Simulation summary

Compound, Symmetry, Method, Remark, Mixing enthalpy with respect to Fm-3m Li2Se and Fm-3m Li2S [meV per atom]
cubic Li8Se3S, Pm-3m, PBE+D3(BJ), doubtful: it includes the strain energy of another functional's geometry, 5.269